Task: estimate the HLE16 result for ZnSiN2 (R3m).
Answer: theoretical VBM–CBM gap 1.26 eV

Q: What does r²SCAN give for InNbO4 (indium niobate) (C2/m)?
A: The Θ_D (elastic) is 410.8 K.